Computed values

## Hf3Rh3Si2Ge (space group P3), substitutional As on the Si site (next to 3 Hf and 6 Rh), site fraction 1/6
r2SCAN+rVV10 results
D(E) averaged from about 0.4 eV below to about 0.4 eV above EF: 0.527 states/eV per atom

## (11-20)-oriented ordered AlP0.5As0.5 surface (space group P3m1), 7.8 Å thick film
HSE06@PBE results
E_vac − E_CBM: 3.60 eV